Computed values

When manganite (HMnO2) (P = 4 GPa) is calculated with PBEsol, the theoretical band gap is 0.46 eV.

We ran HSE06 on ZnGeN2 (zinc germanium nitride) (space group R3m, no. 160) and found that its theoretical band gap is 0.33 eV. In the lab, ZnGeN2 (Pna21) shows a band gap of 3.4 eV (photoluminescence).

When BaS (barium sulphide) (space group P63/mmc, no. 194) (starting from the NiAs-type structure) is calculated with GW (G0W0 from PBE), the theoretical band gap is 3.70 eV. Measurements on BaS (rock salt, Fm-3m) find a band gap of 3.8 eV.

When ScGe2SbTe5 (space group P3m1, no. 156) (ε = +1% along [11-20], all other strain components zero) is calculated with PBE0, the theoretical band gap is 1.25 eV.